Computed values

Q: What does optB88-vdW on rev-vdW-DF2 geometries give for an ordered monolayer of the thiol C12H23F3S (R-SH → RS* + ½ H2, R = 12,12,12-trifluorododecyl) on clean Mo(110) (3.58 molecules per nm², 1 per cell) (remark: this kind of calculation missed its lab check; such changes were mostly too negative; noisy by about 0.05 eV)?
A: The change in work function after coating (Δφ) is -0.77 eV.

Q: What does r²SCAN give for a Zn atom (bonded to 5 O; to 4 O without the defect; 2.65 Å from the defect) at interstitial H (charge -1; as a hydroxyl; nearest metals Zn at 2.5 Å, Zn at 2.6 Å, In at 2.7 Å, In at 2.8 Å and Zn at 2.9 Å) in amorphous oxide with a metal composition of In:Ga:Zn = 1:1:4 (remark: not checked against measurements; a learned potential made the glass; it may ionize in a larger cell; metals trap two of the electrons, and in HSE06 such forms are almost never as stable as charge +1; without the cell's charged background, about 0.2 eV higher per unit of positive charge; with the core hole its sign may differ)?
A: The initial-state Zn 1s binding energy relative to the average for zinc in the defect-free film is -0.05 eV and the initial-state contribution to the Zn 1s binding energy shift, referenced to the same atom with no defect present is 0.05 eV.

Q: What does ωB97M-V/C-PCM//B3LYP-D4 give for Si–O bond scission in Si(OH)2F-OSiH3, a molecular model of SiO2, via acidic hydrolysis with H3O⁺ in water (6 further explicit waters, etchant at 1 mol/L, associative path) (remark: this method missed its lab check; in ωB97M-V/SMD it lies below a neighboring minimum, so is no barrier from that side; probably too high, as the hydronium must stay beside the bond)?
A: The relative free energy of the second transition structure (H transfer) at 25 °C, with the sum of the isolated reactants set to zero is 76.8 kJ/mol and the Gibbs free energy of TS3 (2 H transfers) relative to the separated reactants at 25 °C is 78.3 kJ/mol.

Task: estimate the ωB97M-V//r2SCAN+rVV10 result for the reaction SiH2Cl* + H* → SiH2* + HCl(g) (elimination from an adsorbed fragment; the group's Cl leaves with the other site's H, and its Si atom bonds to that site) at an atom of a step's edge and a top atom bonded to it (C-SiH2Cl and Si-H) on stepped (0001) surface of 4H-SiC (bilayer step height), all other surface sites capped by H (2.62 nm² cell) (remark: not checked against measurements; the initial surface has a lower form).
Answer: reaction energy to the separated products 2.73 eV and pre-desorption reaction energy (to adsorbed products) 2.55 eV

Task: estimate the PBEsol + Boltzmann transport with electron-phonon scattering result for GaAuLi2 [F-43m, cubic] (remark: the same calculation in r2SCAN missed its lab check on Hall coefficients for a constant mean free path).
Answer: ordinary low-field Hall coefficient R_H at 295 K (negative for electrons) 1.12 ×10⁻¹⁰ m³/C and lattice-scattering-limited Hall mobility at 295 K 14 cm²/Vs

Task: estimate the ωB97M-V//PBE0-D3(BJ) result for the gas-phase reaction V(vinyl)4 → VH(vinyl)3 + C2H2 (remark: not checked against measurements).
Answer: molar enthalpy of reaction, Δ_rH_m, at 298 K 170.4 kJ/mol, reaction Gibbs free energy at 298 K and 1 bar 132 kJ/mol, reaction Gibbs free energy at 500 K and 1 bar 102 kJ/mol and reaction Gibbs free energy at 700 K and 1 bar 72 kJ/mol

Task: estimate the HSE06 on r2SCAN+rVV10 geometries result for wurtzite GaN alloyed with B at 6.25% of the cation sites (stress-free, one quasi-random Ga45B3N48 cell, lowest unconstrained path found for polarization reversal in 48 formula units).
Answer: calculated energy band gap (at the transition state) 3.27 eV

Task: estimate the transition-state theory on optB88-vdW//r2SCAN+rVV10 result for the reaction HfCl4 → HfCl3* + Cl* at a full inhibitor layer of butanethiol (bound by BuSH → C4H9S* + H*; 5.1 per nm²) on bare C54-TiSi2(001) (1.57 nm² cell, gas at 10 Pa) (remark: not checked against measurements; an unconfirmed saddle; other bonds change too; the inhibitors move aside, over an unknown barrier; the product can fall back, so it assumes a further step that takes 1 s; the slab has a lower form; with estimated vibrations).
Answer: log10 of the net rate per site in s⁻¹ at 150 °C, ignoring competing reactions -30.0, log10 of the net rate per site in s⁻¹ at 250 °C, ignoring competing reactions -26.9 and log10 of the net rate per site in s⁻¹ at 350 °C, ignoring competing reactions -24.8

Q: What does r2SCAN (VASP) give for B on Ga's site at the intrinsic stacking fault on (111) in GaP [F-43m, cubic] (charge 0) (remark: not checked against measurements; no larger than its uncertainty)?
A: The change in the fault energy per 1% of sites (of the Ga sites, estimated for a dilute random solution) is 0.2 mJ/m².

Task: estimate the HSE06 result for a Ti-site vacancy next to Si replacing Ti in anatase (TiO2) (in the lowest form on its migration path) (remark: a rival form or path lies close; not checked against measurements).
Answer: lowest diagonal component of the elastic dipole tensor in its principal axes, for charge state -4 and a Fermi level at the valence band edge (positive if it swells the crystal) -9.4 eV, middle eigenvalue of the elastic dipole tensor, charge state -4, E_F at the valence band maximum (positive for lattice expansion) 5.4 eV and maximum principal elastic dipole, charge -4, E_F − E_VBM = 0 (positive for expansion) 8.1 eV

Task: estimate the CCSD(T)//ωB97X-D3(BJ) result for the gas-phase dissociation H2S2 → HSS + H (parent molecule: disulfane) (remark: not checked against measurements).
Answer: 0 K bond dissociation energy 3.10 eV

Q: What does ωB97M-V//ωB97X-D3(BJ) give for gaseous CoH(CO)2 (name: dicarbonylhydridocobalt) (remark: spin-contaminated)?
A: The contribution of hydrogen 1s atomic orbitals to the molecular orbital that loses an electron on vertical ionization is 32 %, the contribution of cobalt 3d atomic orbitals to the molecular orbital that loses an electron on vertical ionization is 28 %, the contribution of cobalt 4s atomic orbitals to the molecular orbital that loses an electron on vertical ionization is 15 %, the contribution of carbon 2p atomic orbitals to the molecular orbital that loses an electron on vertical ionization is 9 %, the contribution of carbon 2s atomic orbitals to the molecular orbital that loses an electron on vertical ionization is 7 % and the contribution of oxygen 2p atomic orbitals to the molecular orbital that loses an electron on vertical ionization is 4 %.

Q: What does HSE06 give for V_O containing one H in amorphous In_1Ga_3Zn_2O_x (mean over 5 sites with 2 Ga + 1 Zn around the site) (remark: a learned potential made the glass; not checked against measurements; the RPA puts such levels lower in energy; some of its traps are shallow in r2SCAN, and may ionise in a larger cell)?
A: The (-/+) thermodynamic transition level below the conduction band edge is -0.18 eV and the energy separation E_C − E_T for the +1/-1 transition, each charge state having made any downhill hop is -0.39 eV.

Task: estimate the HSE06-D3(BJ) on r2SCAN+rVV10 geometries result for antiparallel bilayer HfS2 sliding from AbC AcB to AbC BaC stacking (under a vertical pressure of 8 GPa, sites lettered from the bottom, anions in capitals) (remark: not checked against measurements).
Answer: Δ(V_vac,top − V_vac,bottom) 20.6 mV and switchable out-of-plane polarization P_2D (half the absolute change in dipole per area) 0.091 pC/m

Q: What does LDA give for wurtzite GaN alloyed with La at 8.33% of the cation sites ((0001) film at +1% biaxial strain, one quasi-random Ga44La4N48 cell, uniform polarization reversal through the layered hexagonal structure) (remark: not checked against measurements)?
A: The polarization switching barrier is 467.6 meV per formula unit, the energy of the switched state relative to the initial state, with the dopant sites unchanged is 1.3 meV per formula unit and the spontaneous polarization P_s (half the switched charge along c) is 124.4 μC/cm².

Q: What does optB88-vdW//rev-vdW-DF2 give for the (211) surface of Al3Ta [I4/mmm] (outer planes as cut: Al/Al/Al/Ta at depths of 0.0/0.4/0.8/1.3 Å, axes: 3.8 × 3.8 × 8.6 Å) (remark: not checked against measurements)?
A: The E_surf (at mid-range chemical potentials) is 1.64 J/m².

Q: What does r2SCAN-D4/SMD//B3LYP-D4 give for the aqueous cleavage of the Si-Ge bond of SiH2(OH)-GeH3 (a cluster model of SiGe) by HF (3 further explicit waters, etchant at 1 mol/L, associative path) (remark: this method missed its lab check; the change with temperature is unreliable; ωB97M-V's barriers for Ge and SiGe are far above those from measured etch rates)?
A: The log10(k_Eyring/s⁻¹) per bond at 80 °C with 1 mol/L etchant is 2.7.

Q: What does binary-encounter-Bethe (BEB) theory on Hartree-Fock orbitals with an ωB97M-V threshold give for gaseous Al(acac) (name: (acetylacetonato)aluminium) (remark: not checked against measurements)?
A: The peak value of the total electron ionisation cross-section Q_ion is 16.5 Å² and the electron energy at the ionization cross section maximum is 74 eV.

Q: What does r2SCAN with HSE06 band edges give for Nb replacing Ge in ordered Ge0.25Si0.75 [P-4m2, tetragonal] (an ordered alloy) (remark: less sure for a partly filled d or f shell; a charge may not be stable; this method missed its lab check)?
A: The (0/+) thermodynamic transition level above the valence band edge is 0.32 eV, the donor ionization energy (0/+) is 0.61 eV, the acceptor ionization energy (-/0) is 0.52 eV and the (-/0) thermodynamic transition level below the conduction band edge is 0.40 eV.

Q: What does TASK on r2SCAN geometries give for InAs (space group F-43m) doped with Sc to 1.1×10²¹ cm⁻³ (6.25% substitution of In) (periodic array of neutral dopants, at the undoped r2SCAN+rVV10 lattice, no spin-orbit coupling) (remark: not checked against measurements)?
A: The M_rms·V_cell for dopant scattering of electrons (q = 1.03 Å⁻¹, states 1.19 eV from E_c) is 95 eV Å³.

Q: What does binary-encounter-Bethe (BEB) theory on Hartree-Fock orbitals with an ωB97M-V threshold give for gaseous Cu(dmap)2 (name: bis(1-dimethylamino-2-propoxo)copper) (remark: not checked against measurements; its ionization threshold is unsure; Hartree-Fock's electronic state may differ from DFT's)?
A: The electron-impact ionization rate constant (Maxwellian EEDF, T_e = 2 eV) is 6.6e-16 m³/s, the electron-impact ionization rate constant (Maxwellian EEDF, T_e = 3 eV) is 5.3e-15 m³/s, the electron-impact ionization rate constant (Maxwellian EEDF, T_e = 5 eV) is 3.7e-14 m³/s and the electron-impact ionization rate constant (Maxwellian EEDF, T_e = 10 eV) is 2.1e-13 m³/s.

Q: What does ωB97M-V//ωB97X-D3(BJ) give for the gas-phase reaction CClI⁻ → CCl + I⁻ (remark: not checked against measurements)?
A: The ΔE of dissociation at 0 K is 0.83 eV.

Q: What does scalar-relativistic r2SCAN give for an isolated neutral N–Hf atom pair (lowest electronic state found, relative to the separate atoms) (remark: not checked against measurements; lacks spin-orbit coupling, which matters here)?
A: The pair interaction energy at an interatomic distance of 1.4 Å is -1.753 eV and the pair interaction energy at an interatomic distance of 1.5 Å is -4.160 eV.

Task: estimate the transition-state theory on rev-vdW-DF2//r2SCAN+rVV10 result for the reaction O-H* + O-Hf(NMe2)3* → (O)2Hf(NMe2)2* + HNMe2 (later ligand exchange; following O-H* + Hf(NMe2)4 → O-Hf(NMe2)3* + HNMe2; the grafted Hf is bonded to two O of the surface) on hydroxylated monoclinic ZrO2(-111) with 4.5 bridging OH/nm² (1.33 nm² cell) (remark: r2SCAN+rVV10 missed its lab check on barriers; may be largely strain).
Answer: log10(k/s⁻¹) at 100 °C -0.3, log10(k/s⁻¹) at 200 °C 2.5, log10(k/s⁻¹) at 300 °C 4.3 and log10(k/s⁻¹) at 400 °C 5.6

Task: estimate the r2SCAN-D4//ωB97X-D3(BJ) result for WH⁻ formation by electron attachment to gas-phase WHCl with loss of a neutral chlorine atom (remark: not checked against measurements).
Answer: 0 K thermochemical threshold energy 3.65 eV

Q: What does harmonic transition-state theory on rev-vdW-DF2 give for the reaction SiCl2SiCl3* → SiCl3* + SiCl2* on Si-terminated tetragonal MoSi2(112) precovered with 7.3 N per nm² (1.24 nm² cell) (remark: this method missed its lab check on clean surfaces' barriers; the surface itself rearranges; the layer rearranges into a lower form than its reference; the layer has a lower arrangement that the search missed; may include a further rebuilding of the surface; a lower path, on which other bonds change too, may exist)?
A: The log10 k_b (s⁻¹ per site, unit coverages) at 300 °C is -0.3.

Q: What does HSE06+D3(BJ) give for V_O near the a-SiO2/1L-MoS2 interface (2.5 Å into the amorphous SiO2 from interface 1, total charge 0, reaction: Si-Si + H2O → Si-OH + H-Si) (remark: one path at one site in one model; the reactants have a lower arrangement; not checked against measurements)?
A: The energy of the initial state with respect to the neutral site plus free H2O is -0.54 eV.

Task: estimate the r2SCAN+rVV10 result for the reaction O(g) → O(surface) on initially unpassivated ruthenium (0001) surface with oxygen adsorbed to an areal density of 7.9 atoms/nm² (0.76 nm² cell) (remark: this method missed its lab check).
Answer: mean reaction energy between zero coverage and this coverage -5.76 eV

Task: estimate the rev-vdW-DF2 result for an ordered monolayer of the thiol C8H18S (R-SH → RS* + ½ H2, R = octyl) on clean Ir(111) (remark: not checked against measurements; a thicker slab probably binds a little more strongly; a small difference, which magnifies errors).
Answer: reaction energy per additional molecule as coverage goes from 3.93 to 4.49 nm⁻² (negative if favourable) -2.0 eV and reaction energy per additional molecule as coverage goes from 4.49 to 5.24 nm⁻² (negative if favourable) -1.3 eV

Task: estimate the r²SCAN result for F on O's site in amorphous In-Ga-Zn oxide (In:Ga:Zn = 3:1:1) (at an O site originally bonded to Zn at 1.92 Å, In at 2.06 Å, In at 2.08 Å) (remark: a learned potential made the glass; not checked against measurements; one site in one model; the ion has left its site, so it's more like an interstitial near a neutral vacancy; in a larger cell the conduction band may take its electrons).
Answer: (-/+) thermodynamic transition level below the conduction band edge -0.70 eV

Q: What does r²SCAN give for an O atom (bonded to 1 In and 2 Ga; 3.10 Å from the defect) at an O vacancy holding one H (charge +1; as H on metal; the missing O was bonded to 2 In and 1 Zn; nearest metals Zn at 1.8 Å, In at 2.1 Å, In at 2.1 Å, Ga at 3.3 Å and Zn at 3.5 Å) in amorphous InGaZnO4 quenched at 3 K/ps (remark: such values missed their lab check; a learned potential made the glass)?
A: The C_Q (e²qQ/h) of ¹⁷O is 5.49 MHz and the EFG tensor asymmetry is 0.61.

Task: estimate the r2SCAN ΔSCF result for an In atom (with a share of the trapped electrons; neighbours O at 2.10, 2.14, 2.39 and 2.49 Å; nearest metal Ga at 2.75 Å; 1.9 Å from the defect) at an O vacancy (charge 0; the missing O was bonded to 2 In and 1 Ga; nearest metals Ga at 1.6 Å, In at 1.9 Å, In at 2.4 Å, Ga at 3.0 Å and Ga at 3.4 Å) in indium gallium oxide (amorphous, 1 In per 2 Ga) (remark: not checked against measurements; a learned potential made the glass).
Answer: ΔE_B(In 3d) with respect to the pristine-film In average -0.30 eV